NbTi3ZrN5 (R3m, rhombohedral), neutral Nb-on-Zr antisite, 40-atom cell; HSE06 (remark: doubtful: the cells may differ in a second way, such as a distortion that only some of them made, so their differences needn't come from the stated change); density of states within about 0.4 eV of the Fermi level 0.318 states/eV per atom
TiPdSi (Pnma), (110) surface, 4.8 Å film; r2SCAN; mean distance to the nearest neighbour 2.434 Å; distance between the film's outermost nuclei 3.612 Å; shortest distance between two atoms 2.363 Å
In4AgZr5 (P4/mmm, tetragonal), Ge replacing In (site 1 of 2), 1 in 16; SOGGA11 (remark: doubtful: it includes the strain energy of another functional's geometry); substitution energy -0.27 eV
WUB4 (Cmmm, orthorhombic), Hf replacing U, 1 in 4; PBEsol; substitution energy -0.33 eV
ordered Hf0.5Zr0.5Ge (Pmc21, orthorhombic); r2SCAN; volume 18.5 Å³ per atom
SrMgAu (Pnma), (001) surface, 4.5 Å film; MS1 (remark: doubtful); work function 2.37 eV
perovskite SnCdO3(100) surface, 8.4 Å film; HSE06; ionization potential 7.25 eV
Ti5ZrC6 (P4/mmm, tetragonal), neutral Zr vacancy, 48-atom cell; r2SCAN; density of states within about 0.4 eV of the Fermi level 0.194 states/eV per atom
Sc6Te5BrS6 (P-1, triclinic), far pair; r2SCAN; density of states within about 0.4 eV of the Fermi level 0.272 states/eV per atom
CrAlF6 (R-3), (11-20) surface, 5.0 Å film; HSE06; net magnetic moment 0.38 μB per atom
rock-salt ScN (Fm-3m, cubic), Ti replacing Sc, 1 in 16; PBEsol; density of states within about 0.4 eV of the Fermi level 0.078 states/eV per atom
GaMn2Ge(100) surface (I4mm, tetragonal), 4.1 Å film; r2SCAN (remark: doubtful: it includes the strain energy of another functional's geometry); surface energy 1.18 J/m²
Ga2In3As2Sb3(11-20) surface (R3m, rhombohedral), 6.6 Å film; SOGGA (remark: doubtful: it includes the strain energy of another functional's geometry); surface energy 0.54 J/m²
Pt2Si3 (P63/mmc, hexagonal), Ni replacing Si (4-fold site), 1 in 18; MACE-MPA-0 (machine-learned potential); substitution energy 0.19 eV
Ge3C(11-20) surface (R-3m, rhombohedral), 3.6 Å film; r2SCAN; ionization potential 4.59 eV
NiBa2F6 (P-3m1, trigonal); r2SCAN (remark: doubtful); mean electron effective mass 4.96 electron masses
Ca5Ge3O (Fmmm), Si substituting for Ge (8-fold site), 1 in 12; HSE06 (remark: doubtful: it includes the strain energy of another functional's geometry); substitution energy 0.53 eV
Cu2Ag3(101) surface (P4/nmm, tetragonal), 8.4 Å film; MACE-MPA-0 (machine-learned potential); surface energy 0.99 J/m²
Sc8C3Se4O (R-3m), Br substituting for Se (site 1 of 2), 1 in 8; r2SCAN+SOC; density of states within about 0.4 eV of the Fermi level 0.319 states/eV per atom
Ti2Cu3Al (P63/mmc); AM05; density of states within about 0.4 eV of the Fermi level 0.962 states/eV per atom; spin polarisation near the Fermi level 17.43 %; largest spin moment on one atom 0.935 μB
Zn2Lu(110) surface (Imma, orthorhombic), 3.7 Å film; HSE06; computed band gap 0.00 eV
Sn6AgAu2Pd3 (C2/m, monoclinic); HISS; computed band gap 0.00 eV
SnCa3(0001) surface (P63/mmc, hexagonal), 5.6 Å film; r2SCAN; mean distance to the nearest neighbour 3.278 Å; distance between the film's outermost nuclei 2.901 Å; shortest distance between two atoms 3.278 Å
GaIr2Mg2 (P4/mbm, tetragonal), neutral Mg vacancy, 40-atom cell, from the pure elements; PET-OMAD-S (machine-learned potential); formation energy 2.52 eV
Ca3STe2 (P-3m1, trigonal); LDA; computed smallest direct gap 2.236 eV
ordered PtS1.5Se0.5, Te replacing S (site 1 of 3) in a sheet, 5.56% Te; HSEsol; computed widest gap near the Fermi level 2.280 eV; computed gap between filled and empty levels 2.280 eV
gray antimony (Sb), substitutional Pt, 1 in 32; HISS; density of states within about 0.4 eV of the Fermi level 0.243 states/eV per atom
ZnMg2N2(110) surface (I4/mmm, tetragonal), 8.8 Å film; HSE06; computed smallest direct gap 2.078 eV
Ni6Au2Cu2In5 (P3m1), Pt substituting for Ni (site 2 of 6), 1 in 18; r2SCAN; lattice constant a 4.223 Å; lattice constant c 15.74 Å; mean distance from the doped site to its 11 nearest neighbours 2.666 Å; change in volume per atom 0.884 %
CsCrTe2 (R-3m), (11-20) surface, 6.2 Å film; HSEsol (remark: doubtful); work function 3.54 eV
Co2RhSc3Ge3(010) surface (Amm2, orthorhombic), 11.0 Å film; r2SCAN; density of states within about 0.2 eV of the Fermi level 0.758 states/eV per atom
Mn2Mg2Te3Se (Fmm2, orthorhombic); WC (remark: not the ground state); largest spin moment on one atom 4.214 μB